First-principles data

orthorhombic Zn2MgSrH8 (No. 65)
functional: DFT (PBEsol)
remark: doubtful: the gap is so narrow that the bands may be inverted
hole eff. mass (directional harmonic avg.): 0.443 m0

orthorhombic P2S3 (No. 62)
functional: rVV10
hole eff. mass (directional harmonic avg.): 0.709 m0

rhombohedral NaNCO (No. 160), at 10 GPa
functional: DFT-LDA
hole eff. mass (directional harmonic avg.): 1.795 m0

CdHg2Zn3Te6 (Pmm2)
functional: DFT (PBEsol)
hole eff. mass (directional harmonic avg.): 0.073 m0
shear modulus (VRH average): 18.04 GPa
modulus of elasticity (Hill average): 47.85 GPa
ν_VRH: 0.326
longitudinal wave velocity of the polycrystalline aggregate: 3.257 km/s

KCu3SSe (P3m1)
functional: DFT-LDA
hole eff. mass (directional harmonic avg.): 0.501 m0

rhombohedral PbAgP (No. 160)
functional: mBJ
remark: doubtful
hole eff. mass (directional harmonic avg.): 0.311 m0

monoclinic Ca4Sr2Te3Se3 (No. 12)
functional: r2SCAN meta-GGA
hole eff. mass (directional harmonic avg.): 0.412 m0
highest zone-center phonon frequency of the computed cell: 223.1 1/cm
mixing energy relative to SrCa2Te3 and SrCa2Se3 in the Immm structure: 25.47 meV/atom

monoclinic Zn2HgCdTeSe3 (No. 8)
functional: TASK
hole eff. mass (directional harmonic avg.): 0.276 m0

rhombohedral CdPb4STe4 (No. 166)
functional: r2SCAN meta-GGA
hole eff. mass (directional harmonic avg.): 0.262 m0

tetragonal Tl2HgCl2 (No. 139)
functional: DFT (PBEsol)
hole eff. mass (directional harmonic avg.): 1.926 m0
single-crystal elastic constant C11: 9.45 GPa
single-crystal elastic constant C12: 14.00 GPa
single-crystal elastic constant C13: 8.94 GPa
single-crystal elastic constant C33: 16.46 GPa

MgGeSb2O8 (C2/m)
functional: MVS
remark: doubtful
hole eff. mass (directional harmonic avg.): 1.496 m0

monoclinic ZrMg2SO3 (No. 8)
functional: DFT-LDA
remark: doubtful
hole eff. mass (directional harmonic avg.): 0.748 m0

triclinic Ga3AlY4O12 (No. 2)
functional: DFT-LDA
remark: doubtful
hole eff. mass (directional harmonic avg.): 3.068 m0

cubic AlCdIrTi (No. 216)
functional: rVV10
remark: doubtful: the gap is so narrow that the bands may be inverted
hole eff. mass (directional harmonic avg.): 0.720 m0

tetragonal Cu2SrBaS2F2 (No. 99)
functional: r2SCAN+D4
hole eff. mass (directional harmonic avg.): 1.031 m0

orthorhombic Ag2SiS3 (No. 36)
functional: LMBJ
hole eff. mass (directional harmonic avg.): 0.991 m0

trigonal Zn2NaKSb2 (No. 164)
functional: SOGGA
hole eff. mass (directional harmonic avg.): 0.114 m0
shear modulus (VRH average): 20.47 GPa
modulus of elasticity (Hill average): 49.23 GPa
single-crystal elastic constant C11: 102.3 GPa
single-crystal elastic constant C12: 31.32 GPa

monoclinic Ga2Cs2SeTe3 (No. 5)
functional: DFT (PBEsol)
hole eff. mass (directional harmonic avg.): 0.576 m0
shear modulus (VRH average): 9.30 GPa
modulus of elasticity (Hill average): 24.23 GPa
ν_VRH: 0.302
longitudinal wave velocity of the polycrystalline aggregate: 2.590 km/s

monoclinic AsPTe3 (No. 10)
functional: HLE16
remark: doubtful: the gap is so narrow that the bands may be inverted
hole eff. mass (directional harmonic avg.): 0.271 m0

rhombohedral La2MgSiO6 (No. 148)
functional: r2SCAN+D3(BJ)-ATM
hole eff. mass (directional harmonic avg.): 1.792 m0

trigonal K2CsBr3 (No. 164)
functional: DFT (PBEsol)
hole eff. mass (directional harmonic avg.): 1.391 m0
shear modulus (VRH average): 7.13 GPa
modulus of elasticity (Hill average): 18.31 GPa
single-crystal elastic constant C11: 22.64 GPa
single-crystal elastic constant C12: 7.90 GPa

tetragonal AgLi3I4 (No. 121)
functional: LMBJ
remark: doubtful
hole eff. mass (directional harmonic avg.): 1.345 m0

cubic TiTlAu3S4 (No. 215)
functional: DFT (PBEsol)
hole eff. mass (directional harmonic avg.): 0.442 m0
shear modulus (VRH average): 11.09 GPa
modulus of elasticity (Hill average): 31.19 GPa
single-crystal elastic constant C11: 84.26 GPa
single-crystal elastic constant C12: 41.47 GPa
single-crystal elastic constant C44: 6.91 GPa

tetragonal InAuAt4 (No. 82)
functional: MGGAC
hole eff. mass (directional harmonic avg.): 0.792 m0

Li2HgSiSe4 (I-42m)
functional: DFT (PBEsol)
hole eff. mass (directional harmonic avg.): 1.270 m0
shear modulus (VRH average): 14.11 GPa
modulus of elasticity (Hill average): 37.61 GPa
single-crystal elastic constant C11: 55.45 GPa
single-crystal elastic constant C12: 37.60 GPa
single-crystal elastic constant C13: 28.54 GPa

tetragonal Ga2InNaS4 (No. 87)
functional: DFT (PBEsol)
hole eff. mass (directional harmonic avg.): 1.613 m0
highest zone-center phonon frequency of the computed cell: 374.1 1/cm

orthorhombic Al3P2As (No. 44)
functional: DFT-LDA
hole eff. mass (directional harmonic avg.): 0.351 m0
shear modulus (VRH average): 45.18 GPa
modulus of elasticity (Hill average): 115.2 GPa
ν_VRH: 0.275
empirical Vickers hardness estimate: 6.823 GPa

monoclinic Sr6S5Te (No. 12)
functional: r2SCAN+rVV10
hole eff. mass (directional harmonic avg.): 0.551 m0

tetragonal Ag2CaS2 (No. 141)
functional: r2SCAN meta-GGA
remark: doubtful
hole eff. mass (directional harmonic avg.): 0.424 m0

monoclinic PdTeO3 (No. 11)
functional: DFT-LDA
hole eff. mass (directional harmonic avg.): 1.512 m0

SrAlSnH (P3m1)
functional: DFT-LDA
hole eff. mass (directional harmonic avg.): 0.202 m0

monoclinic YHSeS (No. 6)
functional: rVV10
hole eff. mass (directional harmonic avg.): 0.562 m0
shear modulus (VRH average): 16.92 GPa
modulus of elasticity (Hill average): 42.50 GPa
highest zone-center phonon frequency of the computed cell: 2521 1/cm
mixing energy relative to YHSe2 and YHS2 in the Pmn21 structure: 9.745 meV/atom
ν_VRH: 0.256